## InGaZnO₄ quenched into the amorphous state at 270 K ps⁻¹, In atom (neighbours O at 2.07, 2.07, 2.18, 2.21, 2.43 and 2.43 Å; nearest metal Zn at 2.93 Å; 7.57 Å from the defect) at an O vacancy holding one H (charge 0; as H on metal; the missing O was bonded to 2 In and 2 Zn; nearest metals Zn at 1.7 Å, Zn at 1.7 Å, In at 2.7 Å, Ga at 3.0 Å and In at 3.2 Å)
LAK on r2SCAN geometries results
remark: not checked against measurements; a learned potential made the glass; the structure isn't a minimum in HSE06; it may ionize in a larger cell; the isotropic part lacks core polarization; this form is never the stable one in HSE06
isotropic ¹¹⁵In hyperfine coupling: 35.8 MHz
principal ¹¹⁵In hyperfine value (smallest in size): 35.0 MHz
principal ¹¹⁵In hyperfine value (middle in size): 35.4 MHz
principal ¹¹⁵In hyperfine value (largest in size): 37.0 MHz